First-principles data

| Crystal | System | Method | Result |
|---|---|---|---|
| polar orthorhombic (Pca21) Hf0.75Zr0.25O2 with Mg on 6.25% of the cation sites and compensating vacancies on 3.12% of the O sites | stress-free, one quasi-random Hf23Zr7Mg2O62 cell | r²SCAN+rVV10 | mean Bader charge of Mg 1.77 e; mean Bader charge of Hf 2.73 e; mean Bader charge of Zr 2.68 e; mean Bader charge of O -1.37 e |
| non-polar orthorhombic HfO₂ (space group Pbcn) co-doped with 6.25 cat.% Mg and 6.25 cat.% Mo | zero stress, one Hf₂₈Mg₂Mo₂O₆₄ special quasirandom structure (SQS) | r²SCAN+rVV10 | mean Bader charge of Mg 1.77 e; mean Bader charge of Hf 2.73 e; mean Bader charge of Mo 2.90 e; mean Bader charge of O -1.34 e |